DFT results

Au3 Nb1 S2 Se2 (space group No. 35); DFT (r2SCAN); theoretical direct gap E$_{g}$,dir: 1.246 eV
Ga1 In3 S1 Se3 (space group No. 8), under biaxial strain of +2% in the (100) plane, other dimensions fixed; rev-vdW-DF2 (remark: doubtful: the gap is so narrow that the bands may be crossed or inverted); theoretical direct gap E$_{g}$,dir: 0.136 eV
Al2 O3 (space group No. 62); AK13; theoretical direct gap E$_{g}$,dir: 5.721 eV; vs observed: Al2 O3 (α (sapphire), R-3c): band gap 8.8 eV
Al4 Ga4 S1 Se7 (space group No. 156), P = 3 GPa; HSE06+D3; theoretical direct gap E$_{g}$,dir: 2.122 eV